Relaxed structures from a DFT study of the step MoO2Cl2 → MoO2Cl* + Cl* on bare W(110)

They can include metastable forms, forms that only their symmetry keeps from distorting, and reference structures, such as a clean host or a free molecule. Many lattices were held, and may come from another functional. Learned potentials proposed many of the starting structures, and made any amorphous part.

A slab (2 Cl, 1 Mo, 2 O and 64 W atoms), relaxed in r2SCAN+rVV10 with the first 32 atoms held:
69
Lattice="10.9511 0 0 -3.6504 10.3248 0 0 0 21" pbc="T T F"
W 0.913 1.291 4.75
W 3.65 1.291 4.75
W 6.388 1.291 4.75
W 9.126 1.291 4.75
W 0 3.872 4.75
W 2.738 3.872 4.75
W 5.475 3.872 4.75
W 8.213 3.872 4.75
W -0.913 6.453 4.75
W 1.825 6.453 4.75
W 4.563 6.453 4.75
W 7.301 6.453 4.75
W -1.825 9.034 4.75
W 0.913 9.034 4.75
W 3.65 9.034 4.75
W 6.388 9.034 4.75
W 0 0 6.985
W 2.738 0 6.985
W 5.476 0 6.985
W 8.213 0 6.985
W -0.913 2.581 6.985
W 1.825 2.581 6.985
W 4.563 2.581 6.985
W 7.301 2.581 6.985
W -1.825 5.162 6.985
W 0.913 5.162 6.985
W 3.65 5.162 6.985
W 6.388 5.162 6.985
W -2.738 7.744 6.985
W 0 7.744 6.985
W 2.738 7.744 6.985
W 5.475 7.744 6.985
W 0.907 1.29 9.216
W 3.643 1.276 9.207
W 6.37 1.288 9.223
W 9.12 1.303 9.218
W 0.014 3.868 9.216
W 2.752 3.852 9.227
W 5.481 3.87 9.235
W 8.236 3.9 9.165
W 1.837 6.447 9.223
W 4.568 6.449 9.225
W -0.907 6.453 9.215
W 7.291 6.465 9.224
W -1.834 9.034 9.221
W 0.9 9.023 9.198
W 3.655 9.041 9.236
W 6.374 9.055 9.215
W 2.736 0.004 11.349
W -1.821 5.164 11.328
W -0.013 7.739 11.348
W 2.685 7.713 11.341
W -0.891 2.578 11.364
W 1.818 2.568 11.359
W 7.355 2.631 11.353
W 6.465 5.147 11.372
W 0.926 5.162 11.364
W 3.617 5.183 11.396
W 5.461 7.749 11.392
W -2.728 7.755 11.353
W 1.764 10.31 11.37
W 7.264 10.314 11.356
W 4.55 10.273 11.478
W 4.517 2.575 11.583
O 3.196 10.082 13.012
Cl 5.157 6.005 13.283
Mo 6.47 1.623 13.425
O 4.83 2.533 13.492
Cl 7.778 2.034 15.261

A slab (2 Cl, 1 Mo, 2 O and 64 W atoms), relaxed in rev-vdW-DF2 with the first 32 atoms held:
69
Lattice="10.9511 0 0 -3.6504 10.3248 0 0 0 21" pbc="T T F"
W 0.913 1.291 4.75
W 3.65 1.291 4.75
W 6.388 1.291 4.75
W 9.126 1.291 4.75
W 0 3.872 4.75
W 2.738 3.872 4.75
W 5.475 3.872 4.75
W 8.213 3.872 4.75
W -0.913 6.453 4.75
W 1.825 6.453 4.75
W 4.563 6.453 4.75
W 7.301 6.453 4.75
W -1.825 9.034 4.75
W 0.913 9.034 4.75
W 3.65 9.034 4.75
W 6.388 9.034 4.75
W 0 0 6.985
W 2.738 0 6.985
W 5.476 0 6.985
W 8.213 0 6.985
W -0.913 2.581 6.985
W 1.825 2.581 6.985
W 4.563 2.581 6.985
W 7.301 2.581 6.985
W -1.825 5.162 6.985
W 0.913 5.162 6.985
W 3.65 5.162 6.985
W 6.388 5.162 6.985
W -2.738 7.744 6.985
W 0 7.744 6.985
W 2.738 7.744 6.985
W 5.475 7.744 6.985
W 0.908 1.289 9.228
W 3.646 1.278 9.22
W 6.372 1.288 9.233
W 9.119 1.302 9.229
W 0.014 3.868 9.226
W 2.752 3.853 9.234
W 5.48 3.87 9.244
W 8.234 3.899 9.174
W 1.837 6.446 9.231
W 4.568 6.45 9.232
W -0.907 6.453 9.226
W 7.291 6.465 9.233
W -1.833 9.034 9.232
W 0.901 9.023 9.207
W 3.657 9.041 9.246
W 6.374 9.055 9.225
W 2.736 0 11.375
W -0.891 2.58 11.385
W 1.819 2.568 11.382
W 7.354 2.627 11.376
W 6.469 5.145 11.393
W -1.817 5.165 11.355
W 0.928 5.162 11.389
W 3.624 5.184 11.417
W -0.014 7.738 11.373
W 2.684 7.712 11.361
W 5.459 7.747 11.414
W -2.727 7.756 11.377
W 1.764 10.31 11.392
W 7.267 10.316 11.38
W 4.556 10.272 11.499
W 4.52 2.582 11.585
O 3.191 10.067 13.04
Cl 5.167 6.005 13.318
Mo 6.462 1.619 13.462
O 4.82 2.525 13.521
Cl 7.832 2.038 15.254

A slab (2 Cl, 1 Mo, 2 O and 64 W atoms), relaxed in PBEsol with the first 32 atoms held:
69
Lattice="10.9511 0 0 -3.6504 10.3248 0 0 0 21" pbc="T T F"
W 0.913 1.291 4.75
W 3.65 1.291 4.75
W 6.388 1.291 4.75
W 9.126 1.291 4.75
W 0 3.872 4.75
W 2.738 3.872 4.75
W 5.475 3.872 4.75
W 8.213 3.872 4.75
W -0.913 6.453 4.75
W 1.825 6.453 4.75
W 4.563 6.453 4.75
W 7.301 6.453 4.75
W -1.825 9.034 4.75
W 0.913 9.034 4.75
W 3.65 9.034 4.75
W 6.388 9.034 4.75
W 0 0 6.985
W 2.738 0 6.985
W 5.476 0 6.985
W 8.213 0 6.985
W -0.913 2.581 6.985
W 1.825 2.581 6.985
W 4.563 2.581 6.985
W 7.301 2.581 6.985
W -1.825 5.162 6.985
W 0.913 5.162 6.985
W 3.65 5.162 6.985
W 6.388 5.162 6.985
W -2.738 7.744 6.985
W 0 7.744 6.985
W 2.738 7.744 6.985
W 5.475 7.744 6.985
W 0.907 1.289 9.203
W 3.646 1.277 9.194
W 6.372 1.287 9.205
W 9.119 1.301 9.204
W 0.013 3.867 9.201
W 2.751 3.852 9.207
W 5.48 3.87 9.219
W 8.235 3.9 9.151
W 1.837 6.445 9.204
W 4.568 6.449 9.205
W -0.907 6.453 9.2
W 7.291 6.466 9.208
W -1.833 9.034 9.206
W 0.9 9.022 9.181
W 3.655 9.04 9.22
W 6.374 9.056 9.198
W 2.734 0 11.32
W -0.889 2.581 11.331
W 1.818 2.569 11.328
W 7.357 2.63 11.324
W 6.471 5.147 11.341
W -1.818 5.166 11.301
W 0.929 5.163 11.332
W -0.014 7.738 11.318
W 2.681 7.712 11.308
W -2.727 7.756 11.322
W 1.763 10.31 11.342
W 7.264 10.314 11.324
W 3.623 5.187 11.364
W 5.457 7.749 11.359
W 4.548 10.274 11.446
W 4.521 2.581 11.53
O 3.184 10.071 12.966
Cl 5.16 6.018 13.214
Mo 6.45 1.611 13.386
O 4.819 2.516 13.45
Cl 7.73 1.987 15.232
